Simulation summary

L12 Rh₃V, +1.6% biaxial strain in the (001) plane, other dimensions held by vdW-DF-C09 => mean Fermi velocity 4.708 10⁵ m/s, energy relative to the unstrained cell 13.82 meV/atom, mean in-plane stress, positive in tension 9.726 GPa
hexagonal AlBIn₂N₄ (space group P-6m2, no. 187) by DFT (LDA) => density of states within about 0.2 eV of the Fermi level 0.034 states/eV per atom